At the harmonic transition-state theory on rev-vdW-DF2 level, the surface reaction cyclo[CCHCHCHCH]* → cyclo[CCCHCHCH]* + H* over the Si-terminated (10-12) plane of TaSi2 (remark: this method missed its lab check on barriers; the surface itself rearranges) shows a log10 of the reverse reaction rate per site in s⁻¹ at unit coverages and 300 °C of 4.2.
At the harmonic transition-state theory on optB88-vdW//rev-vdW-DF2 level, the reaction Cu(dmap)2* → Cu(CH3N(CH3)CH2C(CH3)O)(dmap)* + H* on Al-terminated θ-CuAl2(001) (dmap: 1-dimethylamino-2-propoxide) (remark: the same calculation in rev-vdW-DF2 missed its lab check on barriers; a bond is so stretched that an adsorbate may be little more than its pieces; the barrier may be too low, as DFT didn't follow the whole path) shows a log10 of the reverse reaction rate per site in s⁻¹ at unit coverages and 300 °C of 3.3.
At the harmonic transition-state theory on optB88-vdW//rev-vdW-DF2 level, the reaction SiH3SiHSiH3* → SiH3SiH* + SiH3* on Ni-terminated δ-Ni2Si(100) (axes b < a < c) (remark: the same calculation in rev-vdW-DF2 missed its lab check on barriers; the barrier may be too low, as DFT didn't follow the whole path; only an estimate, as no saddle converged) shows a log10 of the reverse reaction rate per site in s⁻¹ at unit coverages and 300 °C of 7.1.
According to harmonic transition-state theory on RPBE//rev-vdW-DF2, the reaction Ru(EtCp)2* → Ru(cyclo[C(CHCH3)CHCHCHCH])(EtCp)* + H* on Ru(10-11) has a log10 of the reverse reaction rate per site in s⁻¹ at unit coverages and 300 °C of -6.1 and a log₁₀ of the surface reaction probability per collision from the gas phase at 300 °C of -14.2.
According to harmonic transition-state theory on rev-vdW-DF2, the conversion of H2O* + Cl* into HCl* + OH* on the Si-terminated PtSi(011) slab (bulk cell with b < a < c) (remark: this method missed its lab check on barriers) has a log10 of the reverse reaction rate per site in s⁻¹ at unit coverages and 300 °C of 11.7.
At the harmonic transition-state theory on optB88-vdW//rev-vdW-DF2 level, the elementary step BI3* → BI2* + I* on B-covered Mo(110) with 23.2 preadsorbed B atoms per nm² (simulation cell of 1.12 nm² in the surface plane) (remark: the same calculation in rev-vdW-DF2 missed its lab check on clean surfaces' barriers) shows a log10 of the reverse reaction rate per site in s⁻¹ at unit coverages and 300 °C of 6.3 and a log₁₀ of the surface reaction probability per collision from the gas phase at 300 °C of 0.0.
At the harmonic transition-state theory on r²SCAN+rVV10//rev-vdW-DF2 level, the formation of MoO2(NH)Br* and Br* from MoO2(NH)Br2* on the Mo/N-terminated β-Mo2N(001) slab (remark: the same calculation in rev-vdW-DF2 missed its lab check on barriers; the program warned about an electronic state) shows a log10 of the reverse reaction rate per site in s⁻¹ at unit coverages and 300 °C of -0.2.
According to harmonic transition-state theory on optB88-vdW//rev-vdW-DF2, the surface step NH2* + O* → NH* + OH* on the Al/Co-terminated (110) face of CoAl (remark: the same calculation in rev-vdW-DF2 missed its lab check on barriers) has a log10 of the reverse reaction rate per site in s⁻¹ at unit coverages and 300 °C of 6.5.
At the harmonic transition-state theory on optB88-vdW//rev-vdW-DF2 level, the reaction of adsorbed IrCl(CO)3 with adsorbed Zn(C2H5) to form adsorbed Zn(C2H5)Cl and Ir(CO)3 on Ir(111) (remark: the same calculation in rev-vdW-DF2 missed its lab check on barriers; a bond is so stretched that an adsorbate may be little more than its pieces; no saddle, and the path may rise further) shows a log10 of the reverse reaction rate per site in s⁻¹ at unit coverages and 300 °C of 12.0.
According to harmonic transition-state theory on r²SCAN+rVV10//rev-vdW-DF2, splitting of chemisorbed TaHCl4 into adsorbed TaCl4 and a hydrogen adatom on Al-terminated Al3Ta(110) (remark: the same calculation in rev-vdW-DF2 missed its lab check on barriers; the program warned about an electronic state) has a log10 of the reverse reaction rate per site in s⁻¹ at unit coverages and 300 °C of 8.5.
According to harmonic transition-state theory on RPBE//rev-vdW-DF2, cleavage of nitrogen from surface-bound CH3N, with CH3 and N both staying adsorbed, on tetragonal MoSi2(112) terminated by silicon (remark: the surface itself rearranges) has a log10 of the reverse reaction rate per site in s⁻¹ at unit coverages and 300 °C of -10.6.
At the harmonic transition-state theory on optB88-vdW//rev-vdW-DF2 level, the reaction C2H4* → CH2CH* + H* on Al/Sc-terminated Al3Sc(111) precovered with 13.8 N per nm² (1.16 nm² cell) (remark: the same calculation in rev-vdW-DF2 missed its lab check on clean surfaces' barriers; the surface itself rearranges; the layer rearranges into a higher form than its reference, and a lower one may exist; the layer rearranges into a lower form than its reference; the layer has a lower arrangement that the search missed; the barrier may be too high, as the path starts above the reactants' lowest state; counts from the reactant's rearranged layer; the top may be too high, as its layer is in a higher form than the reactant's; the layer is metastable) shows a log10 of the reverse reaction rate per site in s⁻¹ at unit coverages and 300 °C of -7.3.
At the harmonic transition-state theory on r²SCAN+rVV10//rev-vdW-DF2 level, the reaction Al(CH3CH(CH3)O)(CH3)2* → Al(CH3CH(CH3)O)(CH3)* + CH3* on Al-terminated Al3Ti(110) (remark: the same calculation in rev-vdW-DF2 missed its lab check on barriers; no saddle, as the path falls straight to the products; a reactant or product has no intact minimum) shows a log10 of the reverse reaction rate per site in s⁻¹ at unit coverages and 300 °C of 11.7.
At the harmonic transition-state theory on optB88-vdW//rev-vdW-DF2 level, the bond scission of adsorbed H2O2 that gives OOH* and H* on rhodium (111) (remark: the same calculation in rev-vdW-DF2 missed its lab check on barriers; a bond is so stretched that an adsorbate may be little more than its pieces; only an estimate, as no saddle converged; further bonds break past the saddle) shows a log10 of the reverse reaction rate per site in s⁻¹ at unit coverages and 300 °C of 5.4.
At the harmonic transition-state theory on RPBE//rev-vdW-DF2 level, the reaction Co(acac)2* → Co(acac)* + acac* on Si-terminated CoSi2(111) (acac: acetylacetonate) (remark: DFT didn't follow the whole path) shows a log10 of the reverse reaction rate per site in s⁻¹ at unit coverages and 300 °C of -3.2 and a log₁₀ of the surface reaction probability per collision from the gas phase at 300 °C of -15.8.
According to harmonic transition-state theory on r²SCAN+rVV10//rev-vdW-DF2, cleavage of hydrogen from surface-bound CH2N, with HCN and H both staying adsorbed, on tetragonal WSi2(112) terminated by silicon (remark: the same calculation in rev-vdW-DF2 missed its lab check on barriers; the surface itself rearranges; the barrier may be too low, as DFT didn't follow the whole path) has a log10 of the reverse reaction rate per site in s⁻¹ at unit coverages and 300 °C of 2.3.
At the harmonic transition-state theory on optB88-vdW//rev-vdW-DF2 level, the surface reaction CH3C(CH3)O(ads) + O(ads) → CH3C(CH2)O(ads) + OH(ads) on Cu(111) (remark: the same calculation in rev-vdW-DF2 missed its lab check on barriers) shows a log10 of the reverse reaction rate per site in s⁻¹ at unit coverages and 300 °C of 10.5.
According to harmonic transition-state theory on rev-vdW-DF2, the reaction SiI2CH2CHCH2* → SiICH2CHCH2* + I* on Ni/Si-terminated NiSi(111) (remark: this method missed its lab check on barriers; the surface itself rearranges) has a log10 of the reverse reaction rate per site in s⁻¹ at unit coverages and 300 °C of 6.9.
At the harmonic transition-state theory on rev-vdW-DF2 level, the reaction NbH2(Cp)* → NbH(Cp)* + H* on Si-terminated NbSi2(10-12) (remark: this method missed its lab check on barriers) shows a log10 of the reverse reaction rate per site in s⁻¹ at unit coverages and 300 °C of 9.4.
According to harmonic transition-state theory on r²SCAN+rVV10//rev-vdW-DF2, Ti(CH3)(NH3)Cl3* → Ti(CH3)Cl3* + NH3* on N/Ti-terminated TiN(100) (remark: the same calculation in rev-vdW-DF2 missed its lab check on barriers; a lower minimum than the products' lies just after the saddle; only an estimate, as no saddle converged) has a log10 of the reverse reaction rate per site in s⁻¹ at unit coverages and 300 °C of 7.6.
According to harmonic transition-state theory on RPBE//rev-vdW-DF2, the conversion of AlH(N(CH3)3) adsorbed on Co(0001) into surface-bound Al(N(CH3)3) and one hydrogen adatom has a log10 of the reverse reaction rate per site in s⁻¹ at unit coverages and 300 °C of 11.2.
According to harmonic transition-state theory on r²SCAN+rVV10//rev-vdW-DF2, the reaction of adsorbed Al(CH3CH(CH2)CH3)2 with adsorbed RhCl(PF3)2 to give adsorbed Al(CH3CH(CH2)CH3)2Cl and Rh(PF3)2 on the Al/Rh-terminated (110) surface of RhAl (remark: the same calculation in rev-vdW-DF2 missed its lab check on barriers; an adsorbate has partly split; no saddle, as the path falls straight to the products) has a log10 of the reverse reaction rate per site in s⁻¹ at unit coverages and 300 °C of 3.9.
According to harmonic transition-state theory on r²SCAN+rVV10//rev-vdW-DF2, the reaction RuO4* → RuO3* + O* on Al-terminated RuAl(100) precovered with 16.7 O per nm² (simulation cell of 1.07 nm² in the surface plane) (remark: the same calculation in rev-vdW-DF2 missed its lab check on clean surfaces' barriers; the surface itself rearranges; the layer rearranges into a lower form than its reference; an adsorbed state may be short-lived; the layer has a lower arrangement that the search missed; may include the slab's own magnetism; may be too fast, as any rise to the separated fragments isn't counted; a reactant or product has no intact minimum) has a log10 of the reverse reaction rate per site in s⁻¹ at unit coverages and 300 °C of -11.0.
At the harmonic transition-state theory on RPBE//rev-vdW-DF2 level, the reaction SiCl3CH3* → CH3* + SiCl3* on Si-terminated HfSi(210) (axes b < c < a) (remark: only an estimate, as no saddle converged) shows a log10 of the reverse reaction rate per site in s⁻¹ at unit coverages and 300 °C of -1.5 and a log₁₀ of the surface reaction probability per collision from the gas phase at 300 °C of -19.0.